Calculated properties

Q: What does PBE0-D3(BJ)//ωB97X-D3(BJ) give for the gas-phase protolysis MoO2(acac)2 + N2H4 → MoO2(NH2NH)(acac) + Hacac (Hacac: acetylacetone (enol), acac: acetylacetonate) (remark: the same calculation in ωB97M-V missed its lab check on transition metals' reaction enthalpies)?
A: The Δ_rH(298 K) is 39.8 kJ/mol.

Task: estimate the HSE06 result for O_i point defect near the interface of a-HfO2 on a-In3GaZn2O8 (1.4 Å into the amorphous HfO2 from interface 2, bonded to 2 Hf + 1 O at charge 0, bonded to 2 Hf + 1 Zn at charge -2, Fermi level at the VBM of amorphous In3GaZn2O8, against O2 molecules) (remark: one site in one model; the defect moves or rebonds away from this site; not converged with the cell's size; not checked against measurements).
Answer: formation energy of the defect with charge q = -1 3.50 eV and formation energy of the defect with charge q = -2 4.56 eV

Task: estimate the r2SCAN result for an O atom (bonded to 1 Si at 1.71 Å and 2 Al at 2.00 Å; bonded to the added Si; 3.8 Å into the amorphous Al2O3 from the electrode's outer plane) at Si on Al's site (2.2 Å into the amorphous Al2O3 from the electrode's outer plane) in a stack of TiN(001)/a-Al2O3/TiN(001) (+5.2 O/nm²) (remark: one small model of the interface; the stack has a lower, rebuilt form).
Answer: ground-state net Bader charge on the oxygen atom -1.68 e and electron accumulation on the atom upon its core ionization, counted over bands within approx. 1 eV of the Fermi level 0.00

Q: What does rev-vdW-DF2 give for a single tin adatom on 4H-SiC(0001) bearing one H on each top Si atom (remark: the same calculation in r2SCAN+rVV10 missed its lab check on metal adatoms)?
A: The adatom adsorption energy, E_ads = E(slab+atom) − E(slab) − E(atom) is -0.492 eV.

Task: estimate the RPBE-D3//r²SCAN+rVV10 result for HfCp(NMe2)3 adsorbed on hydroxylated bixbyite In2O3(111), with 3.4 bridging OH per nm² (coverage 0.56 × 10¹⁴ cm⁻², molecular state) (remark: not checked against measurements; a bond of the surface opens).
Answer: adsorbate binding energy E_b (more negative = stronger binding) -1.08 eV

Q: What does r²SCAN ΔSCF on r²SCAN+rVV10 geometries give for a surface O atom (bonded to 2 Zn, and to Ga of the adsorbate; 0.2 Å above the adsorbate-free surface's top heavy atom) beside the adsorbed product of the step O-H* + GaCl3 → O-GaCl2* + HCl on hydroxylated wurtzite ZnO(0001) with a bridging OH density of 5.6 × 10¹⁴ cm⁻² (at a coverage of 0.92/nm²) (remark: its lab check passed, but had no case like this; the slab has an unscreened polarization field; the slab's own field lowers the top's lines by roughly 0.2 eV against the substrate's; the product may have lower forms)?
A: The E_B(O 1s) (adsorbate-free surface E_vac = 0, calibrated to one experimental line) is 532.81 eV, the O 1s core-level shift with respect to the substrate line is -0.46 eV and the initial-state part of BE(O 1s) − BE(substrate O 1s) is -0.66 eV.

Q: What does HISS give for vanadium at the Ga position in β-Ga2O3 (space group C2/m) (Ga site, CN = 4 (O), d_avg = 1.84 Å, M = 0 μB (q = +2), 1 μB (q = +1), metastable at q = +1) (remark: this method missed its lab check)?
A: The (2+/+) CTL above the VBM is 2.11 eV and the (2+/+) CTL below the CBM is 3.28 eV.

Task: estimate the LAK on r²SCAN+rVV10 geometries result for substitutionally As-doped HfS2 (P-3m1, 1.04% of S sites, 3.1×10²⁰ cm⁻³) (neutral dopants periodically arranged in the layered bulk, cell fixed to the undoped r2SCAN+rVV10 one, spin-orbit interaction omitted) (remark: not checked against measurements; the valence band edge is ill-defined).
Answer: computed mean position of the second-lowest minority-spin-channel impurity band within the gap with respect to the valence-band top 0.93 eV, computed bottom of the second-lowest minority-spin impurity band in the forbidden gap, referenced to the valence band top 0.91 eV, computed top of the second-lowest minority-spin impurity band in the band gap, measured from the valence-band maximum 0.95 eV, filling of the second-lowest minority-spin dopant-induced band in the gap 0.0 %, As character of the second-lowest minority-spin in-gap impurity band 34 % and contribution from atoms neighbouring the As impurity to the second-lowest-lying minority-spin defect band in the gap 26 %

Q: What does DD-r²SCAN give for Na on Cd's site in zinc-blende CdTe (space group F-43m) (in its lowest form at each charge) (remark: not checked against measurements)?
A: The elastic dipole P at charge -1, Fermi level at the valence band maximum, with P_ij = P δ_ij (positive for expansion of the host) is 1.9 eV.

Q: What does r²SCAN ΔSCF on HSE06 geometries give for an O atom (bonded to 4 Al at 1.83 to 1.98 Å; 2.4 Å from the defect's centre; 2.7 Å into the amorphous Al2O3 from the interface at the Ga face (0001) of Al0.25Ga0.75N) at an O vacancy with added F (charge +1; 0.8 Å into the amorphous Al2O3 from the interface at the Ga face (0001) of Al0.25Ga0.75N) in a stack of Al2O3/Al0.25Ga0.75N(0001) interface (remark: atoms' shifts narrowly missed their lab check; one small model of the interface; the glass has partly ordered)?
A: The O 1s binding energy shift relative to the average inside the defect-free amorphous Al2O3 is 1.35 eV.

Task: estimate the r2SCAN result for Ru (space group Fm-3m) (in compression along [110], other stresses relaxed).
Answer: interatomic distance of the Ru-Ru neighbours stretched most by the load at 0% strain in compression 2.676 angstrom, interatomic distance of the Ru-Ru neighbours stretched most by the load at 0.8% strain in compression 2.676 angstrom, interatomic distance of the Ru-Ru neighbours stretched most by the load at 2% strain in compression 2.676 angstrom, interatomic distance of the Ru-Ru neighbours stretched most by the load at 4% strain in compression 2.679 angstrom and interatomic distance of the Ru-Ru neighbours stretched most by the load at 6% strain in compression 2.681 angstrom

Q: What does rev-vdW-DF2 give for the dissociation of Mo(NH3)P* into MoP* and NH3* on Mo/N-terminated β-Mo2N(001) (remark: this method puts whole depositions too far uphill; the program warned about an electronic state)?
A: The reaction energy relative to isolated adsorbed species, without coadsorbate interactions is 0.18 eV.

Task: estimate the optB88-vdW//rev-vdW-DF2 result for the Mo(PF3)* ⟶ Mo* + PF3* dissociation on the Si-terminated (110) facet of Mo5Si3 (remark: this method puts whole depositions too far uphill; a ligand is bound by another atom than usual).
Answer: reaction energy relative to isolated adsorbed species, without coadsorbate interactions 0.34 eV

Task: estimate the RPBE+D4 result for Cl substituting for Si at the coincidence interface of tetragonal MoSi2(110) with two sheets of graphene (one solute atom per 0.71 nm², matched at 4:13 surface cells, rotated by 13.9°, graphene strained by 2.1% and 1.8%) (remark: the same calculation in r2SCAN missed its lab check; an idealized interface, with no sites tried inside the graphene; its dispersion energy is unsure; its electronic state is unsure).
Answer: Rice-Wang strengthening energy per solute atom (positive = strengthening, negative = embrittling), solute remaining on the MoSi2 surface -1.26 eV

Task: estimate the TASK on r²SCAN+rVV10 geometries result for 2H-MoTe2 (space group P63/mmc) with Ta replacing 4.17% of the Mo atoms (5.4×10²⁰ cm⁻³) (neutral dopants periodically arranged in the layered bulk, cell fixed to the undoped r2SCAN+rVV10 one, spin-orbit interaction omitted) (remark: the same calculation in HSE06 missed its lab check).
Answer: computed change in E_g with doping (host-like valence edge to host-like conduction edge) -0.024 eV

Task: estimate the PBEsol ΔSCF on r²SCAN+rVV10 geometries result for a C atom (in C2H5; bonded to 3 H and C) of reacted ZnEt2 (split into C2H5Zn (on Cu and O) and C2H5O (with O from the slab, with no bond to the surface)) on bare (111) face of Cu2O (at a coverage of 0.81/nm²) (remark: its lab check passed, but had no case like this; another termination may be more stable; the surface is metastable, as it has a lower form; includes a rearrangement of the slab; other products may be lower).
Answer: E_B(C 1s) (adsorbate-free surface E_vac = 0, calibrated to one experimental line) 290.38 eV